Simulation summary

Crystal; Symmetry; System; Method; Remark; Result
amorphous TiO2 with 4.1 OH/nm²; -; reaction O-H* + Ru(EtCp)(dmpd) → O-Ru(dmpd)* + EtCpH (Ru(EtCp)(dmpd) = (2,4-dimethylpentadienyl)(ethylcyclopentadienyl)ruthenium), 1.46 nm² cell; r2SCAN+rVV10; one patch of a glass that a learned potential made; "H-C distance at the transition state (a bond that the reaction forms) 1.11 Å; Ru-O distance at the transition state (a bond that the reaction forms) 2.98 Å; O-H distance at the transition state (a bond that the reaction breaks) 2.03 Å; lower bound on the transition state's imaginary frequency 142 cm-1"
ZnInGaO4; R3m; Sb on Ga's site, ordered model, neutral, 1e20 defects/cm³, averaged over directions; PBEsol (partly with r2SCAN force constants) + T-matrix and Boltzmann transport; "the same calculation in r2SCAN missed its lab check; the real, disordered material conducts heat much less well"; "lattice thermal conductivity at 300 K (with only the defect's mass change) 22.3 W/(m K); lattice thermal conductivity at 300 K (with only the defect's force-constant change) 16.6 W/(m K)"
diamond cubic Si; -; H–Ag defect pair (H_{i}–Ag_{Si}), net spin 1 μB at charge +1 and 2 μB at charge 0; HSE; "the spin is unsure; from an extrapolated curve; such barriers missed their lab check, and real ones can be far lower"; classical capture barrier from the configuration-coordinate curves (hole capture at charge 0) 0.02 eV
Al(CH2CHCH2)Cl2(ads) → Al(CH2CHCH2)Cl(ads) + Cl(ads) on CoAl(110) with mixed Al/Co termination; -; -; r2SCAN+rVV10//rev-vdW-DF2; "the same calculation in rev-vdW-DF2 missed its lab check; the slab's lower magnetic state isn't used"; "activation barrier from the adsorbed reactant 0.01 eV; energy of the transition state relative to the gas-phase reactant -3.28 eV"
glassy Al2SiO5; -; reaction Si-O + HF → Si-F + H-O of one molecule with one Si-O bond, at one 1.57 Å bond picked for a low transition state, with the attacked Si bonded to 4 O, and the leaving O to 1 Si and 1 Al at an angle of 121° to the bond; r2SCAN+rVV10; "this method missed its lab check on reaction energies; a learned potential made the glass; other bonds change too; the search is unsure in glasses with a metal; the attacked bond doesn't fully break"; reaction energy (from the free gas and the empty glass, negative if favourable) -0.75 eV
TaC; Fm-3m; F migration by the interstitial mechanism, at rest F takes a site of C and pushes that atom out, at the highest saddle for diffusion in three dimensions, F next to 1 C and 3 Ta, host C displaced off the lattice sites; r²SCAN; -; "vibrational energy ħω of F in the fixed host (lowest of three modes) 45 meV; vibrational energy ħω of F in the fixed host (middle of three modes) 57 meV; vibrational energy ħω of F in the fixed host (highest of three modes) 57 meV"
4H-SiC; -; substitutional Cl on the C site (Cl_{C}), in its lowest form at each charge; HSE; not checked against measurements; "lowest principal value of the elastic dipole (positive if it expands the crystal) (charge +2, Fermi level at the valence band top) 9.3 eV; middle principal value of the elastic dipole (positive if it expands the crystal) (charge +2, Fermi level at the valence band top) 18.5 eV; highest principal value of the elastic dipole (positive if it expands the crystal) (charge +2, Fermi level at the valence band top) 20.7 eV"
W(NtBu)2(NMe2)2 adsorbed on fluorinated β-Ga2O3(010), with 2.9 terminal F and 8.7 bridging F per nm²; -; coverage 0.49 per nm², intact; r2SCAN+rVV10; the surface is metastable, as it has a lower form; "shortest bond from adsorbate W to surface F 2.20 Å; shortest bond from adsorbate N to surface Ga 2.05 Å; largest change in W-N bond length on adsorption 0.171 Å; largest change in C-N bond length on adsorption 0.053 Å; largest change in C-H bond length on adsorption -0.013 Å"
TiO2:Si (rutile, 1 Si_Ti in 8 f.u.); -; (110) film clamped to the lattice of MoO2, space group Cm, the ideal rutile cell's axes a ≤ b; GGA-PBEsol; "not checked against measurements; for one orientation of the dopants; undoped rutile TiO2 comes out much too soft; includes local shifts around the defects"; "mean polar displacement of Ti along a 0.025 Å; mean polar displacement of Ti along b 0.025 Å; mean polar displacement of Ti along c 0.008 Å"
niobium–technetium neutral-atom pair in isolation; -; lowest electronic state found, positive if the Tc end is positive; scalar-relativistic r2SCAN; -; "dipole moment (1.3 Å apart) -0.66 D; dipole moment (1.4 Å apart) -0.61 D; dipole moment (1.5 Å apart) -0.62 D; dipole moment (1.6 Å apart) -0.62 D; dipole moment (1.8 Å apart) -0.67 D; dipole moment (2 Å apart) -1.10 D"
the gas-phase dissociative ionization e⁻ + TiCl4(CO) → TiCl3(CO) + Cl⁺ + 2 e⁻; -; -; PBE0-D3(BJ)//ωB97X-D3(BJ); not checked against measurements; thermochemical threshold energy at 0 K 16.22 eV
amorphous In-Zn-O with In:Zn = 1:3; -; "O atom (bonded to 2 In and 2 Zn; 2.69 Å from the defect) at interstitial H (charge -1; as H on metal; nearest metals Zn at 1.7 Å, Zn at 1.8 Å, Zn at 2.5 Å, Zn at 2.6 Å and Zn at 3.0 Å)"; LAK on r2SCAN geometries; "such values missed their lab check; a learned potential made the glass; usually not the lowest form at this charge; includes a lasting rearrangement of the glass"; quadrupole coupling C_Q of ¹⁷O 0.94 MHz
amorphous In-Zn oxide (In:Zn = 1:1); -; "Zn atom (bonded to 4 O; 3.43 Å from the defect) at an O vacancy (charge 0; the missing O was bonded to 2 In and 2 Zn; nearest metals Zn at 1.6 Å, In at 2.0 Å, Zn at 2.1 Å, In at 2.3 Å and Zn at 3.4 Å)"; r²SCAN; "not checked against measurements; a learned potential made the glass; it may ionize in a larger cell; with the core hole its sign may differ"; "initial-state Zn 1s binding-energy shift (relative to its element's mean in the defect-free film) 0.18 eV; initial-state Zn 1s binding-energy shift (relative to the same atom without the defect) 0.12 eV"
4H-SiC (P63mc) with In on 6.25% of the Si sites (3.0×10²¹ cm⁻³); -; periodic array of neutral dopants, site beside 4 C (hexagonal), at the undoped r2SCAN lattice, site symmetry 3m, no spin-orbit coupling; HSE06 on r2SCAN geometries; "not checked against measurements; another form is close in energy, and other methods may prefer it; its carriers are neither clearly free nor bound"; "shift of the conduction band edge on doping (aligned at the host's cores) 0.204 eV; spectral weight kept by the conduction band edge 92 %; share of the conduction band edge on In 4.4 %; spin splitting of the conduction band edge (minority minus majority) 0.031 eV"
the reaction Ni(PF3)4(g) + 2 SiHCl3(g) + 2 H2(g) → NiSi2(s) + 4 PF3(g) + 6 HCl(g); -; -; RPBE//rev-vdW-DF2; this method missed its lab check, putting depositions too far uphill; "electronic reaction energy 4.78 eV; reaction free energy with each gas at 1 bar (200 °C) 0.94 eV; reaction free energy with each gas at 1 bar (300 °C) 0.20 eV; reaction free energy with each gas at 1 bar (400 °C) -0.53 eV"
the gas-phase dissociation Ta(tBu)F4 → Ta(tBu)F3 + F; -; -; B2GP-PLYP-D3(BJ)//ωB97X-D3(BJ); not checked against measurements; bond dissociation energy at 0 K 6.13 eV
appearance of Cl⁺ from gaseous ZnCl2(PH3) under electron impact (co-products: ZnCl(PH3) + 2 e⁻); -; -; PBE0-D3(BJ)//ωB97X-D3(BJ); not checked against measurements; thermochemical threshold energy at 0 K 17.45 eV
diffusion of the Si vacancy along the coincidence interface of tetragonal MoSi2(110) with Ti-terminated TiN(111); -; matched at 4:9 surface cells, rotated by 0.1°, TiN strained by 0.9% and 0.6%; r²SCAN; "this method missed its lab check; an idealized interface"; segregation energy from the same defect in bulk MoSi2 (negative if bound) -1.53 eV
HfO2; Pca21; C on O's site, charge -1, spin 1/2, on the O site with 4 Hf at a mean 2.18 Å, about C1 symmetry, nucleus: Hf with 6 O at 2.04 to 2.28 Å and 1 C at 2.19 Å, 2.19 Å from the atom with the most spin; HSE; "the electron may be partly the host's own; the isotropic part lacks core polarization"; "principal ¹⁷⁷Hf hyperfine value (smallest in size) 52.4 MHz; principal ¹⁷⁷Hf hyperfine value (middle in size) 55.4 MHz; principal ¹⁷⁷Hf hyperfine value (largest in size) 76.2 MHz"
hydrogenated amorphous silicon carbon nitride (SiCN:H) with 39 at.% H (model composition Si36N22C28H54); -; one triplet O2 molecule, at one cell's bottleneck, in a ring of 12 Si, 5 C and 7 N atoms, centred 1.47 Å from the nearest atom of the undisturbed glass, closest contact O to H 2.00 Å; r2SCAN+rVV10; "the glass is a bond-switching model; the search can miss sites where the gas takes an electron or reacts"; "length of the hop over the barrier 7.2 Å; largest net move of an atom of the glass in the hop over the barrier 0.1 Å; barrier of that single hop from its shallower side (at coarser settings) 1.26 eV; barrier of that single hop from its deeper side (at coarser settings) 1.35 eV"
hydroxylated m-ZrO2(-111) surface (4.5 bridging OH/nm²); -; "MoCl5 adsorbed on a full inhibitor layer of bis(dimethylamino)dimethylsilane (bound by SiMe2(NMe2)2 + H* → SiC4H12N* + C2H7N; 2.3 per nm²), 1.33 nm² cell"; transition-state theory on HSE06-D3(BJ)//r2SCAN+rVV10; "not checked against measurements; the reference layer relaxed to a lower form; with estimated vibrations"; log10 of the rate constant of molecular desorption in s⁻¹ (250 °C) 12.9
amorphous Al2O3 with 7.2 OH/nm²; -; "reaction O-[C2H5]* + MoCl5 → O-MoCl4* + [C2H5]Cl at a full inhibitor layer of iodoethane (bound by EtI + H* → C2H5* + HI; 4.5 per nm²), less one molecule per cell,, 1.11 nm² cell"; optB88-vdW//r2SCAN+rVV10; "not checked against measurements; one patch of a glass that a learned potential made; the slab has a lower form"; "transition-state energy (relative to the separated reactants) 0.22 eV; activation barrier (from the adsorbed state) 1.09 eV; reaction energy (from the separated reactants to the adsorbed products) -2.11 eV; reaction energy (from the separated reactants to the separated products) -1.64 eV"
gas-phase DI channel e⁻ + WHCl3 → 2e⁻ + WCl3⁺ + H; -; -; r2SCAN-D4//ωB97X-D3(BJ); "not checked against measurements; a ground state's spin is unsure"; thermochemical threshold energy at 0 K 10.94 eV
wurtzite BeO; -; substitutional P on the O site (P_{O}), charge -1, no free-carrier scattering, 1e20 defects/cm³; r2SCAN + T-matrix and Boltzmann transport; "this method missed its lab check on dopants that give free carriers; the defect's scattering is probably a little low; the change in the bonds probably reaches beyond the atoms calculated"; "mean phonon-defect scattering rate from the force-constant change alone (3 THz) 0.63 ns⁻¹; mean phonon-defect scattering rate from the force-constant change alone (4 THz) 2.3 ns⁻¹; mean phonon-defect scattering rate from the force-constant change alone (6 THz) 16 ns⁻¹; mean phonon-defect scattering rate from the force-constant change alone (8 THz) 93 ns⁻¹; mean phonon-defect scattering rate from the force-constant change alone (12 THz) 110 ns⁻¹; mean phonon-defect scattering rate from the force-constant change alone (16 THz) 100 ns⁻¹"
antipolar Pbca HfO2 co-doped with 6.25% Al on the cation sublattice and 3.12% F on the anion sublattice; -; stress-free, one quasi-random Hf30Al2O62F2 cell; GGA-PBEsol; not checked against measurements; energy relative to the polar Pca21 phase -1.3 meV per formula unit
amorphous Si3N4 with 4.3 NH2 and 4.3 NH per nm²; -; Ti atom (bonded to 4 N, and to N of the surface) of intact adsorbed Ti(NMe2)4, coverage 0.86 per nm²; r2SCAN on r2SCAN+rVV10 geometries; "one small patch, and a learned potential made the glass; the surface is metastable, as it has a lower form; partly dissociated, with a bond stretched by over 18%; a bond of the surface opens; less sure, as electrons probably drifted into a level that the hole pulls down"; "Bader charge of Ti (with the core hole, counting its charge) 1.74 e; adsorbate's gain of Bader electrons with the core hole (which overstates the charge transfer) 0.22"
zinc-blende SiC (3C, F-43m) containing 4.5×10²⁰ As atoms/cm³ in place of 0.926% of the C atoms; -; periodic array of neutral dopants, at the undoped r2SCAN lattice; r²SCAN; not checked against measurements; "mean linear lattice strain if the cell were freed 0.217 %; linear lattice strain per dopant density 4.83 Å³; computed change in the band gap from the dopants' lattice strain alone 0.004 eV"
TiCl4 on hydroxyl-covered wurtzite ZnO(0001), bridging OH density 5.6 nm⁻²; -; coverage 0.92 per nm², intact; rev-vdW-DF2//r2SCAN+rVV10; "not checked against measurements; the slab has an unscreened polarization field; a bond of the surface opens"; adsorption energy (negative if bound) -3.31 eV
perovskite SrTiO3 supercell of 8 formula units with 1 Ti replaced by Y and 1 H added interstitially; -; lowest arrangement found, stress-free, space group P1, pseudocubic axes a ≤ b ≤ c; r2SCAN+rVV10; "not checked against measurements; omits the quantum motion that keeps real SrTiO3 non-polar; includes local shifts around the defects"; "mean polar displacement of Ti along a 0.061 Å; mean polar displacement of Ti along b 0.034 Å; mean polar displacement of Ti along c 0.141 Å"
amorphous SiO2 with 4.1 OH/nm²; -; reaction MoCl5 → MoCl4* + Cl*, 1.45 nm² cell; r2SCAN+rVV10; "one patch of a glass that a learned potential made; the slab has a lower form"; "Cl-Si distance at the transition state (a bond that the reaction forms) 2.42 Å; Si-O distance at the transition state (a bond that the reaction breaks) 2.16 Å; lower bound on the transition state's imaginary frequency 167 cm-1"
clean (110) surface of molybdenum; -; "reaction Mo(C6H6)2 → C12H11Mo* + H* (by C-H scission) at a full inhibitor layer of butanethiol (bound by BuSH → C4H9S* + ½ H2; 5.9 per nm²), 1.54 nm² cell, gas at 10 Pa"; transition-state theory on r2SCAN+rVV10; "not checked against measurements; from a constrained structure, not a true saddle; the inhibitors move aside, over an unknown barrier; with estimated vibrations"; "Arrhenius activation energy of the reaction from the adsorbed state (250 °C) 6.43 eV; log10 of the prefactor of the reaction from the adsorbed state in s⁻¹ (250 °C) 11.8; log10 of the rate constant of the reaction from the adsorbed state in s⁻¹ (250 °C) -50.2"
SiCl3N(C(CH3)(NCH3))(CH3) adsorbed on Ni/Si-terminated NiSi(111); -; -; RPBE//rev-vdW-DF2; "the same calculation in rev-vdW-DF2 missed its lab check; a lower, chelated state may have been missed"; "adsorption energy (negative if bound) 0.73 eV; formation energy (against CH4(g), NH3(g), SiH4(g), HCl(g) and H2(g)) 3.67 eV"